RPBE//rev-vdW-DF2 predicts that the reaction Ru(dmpd)* → Ru* + dmpd* on Ru(10-11) (dmpd: 2,4-dimethylpentadienyl) (remark: this method puts whole depositions too far uphill) has a reaction energy (each species adsorbed separately) of 0.01 eV.
RPBE//rev-vdW-DF2 predicts that the reaction Sc(Me-amd)2* → Sc(Me-amd)* + Me-amd* on Al/Sc-terminated Al3Sc(111) (Me-amd: N,N'-dimethylacetamidinate) (remark: this method puts whole depositions too far uphill) has a reaction energy (each species adsorbed separately) of 0.97 eV.
rev-vdW-DF2 gives the reaction TiI4* + AlH3* → AlH3I* + TiI3* on Al-terminated Al3Ti(110) (remark: this method puts whole depositions too far uphill) a reaction energy (each species adsorbed separately) of -0.13 eV.
HSE06-D3(BJ)//r2SCAN+rVV10 predicts that the reaction O-H* + MoO2Cl2 → O-MoO2Cl* + HCl at a full inhibitor layer of (dimethylamino)trimethylsilane (bound by SiMe3(NMe2) + H* → SiC3H9* + C2H7N; 2.0 per nm²) on β-Si3N4(0001) surface with OH and NH densities of 6.0 and 6.0 nm⁻², respectively (1.50 nm² cell) (remark: not checked against measurements; the slab has a lower form) has a reaction energy (from the separated reactants to the separated products) of 0.32 eV.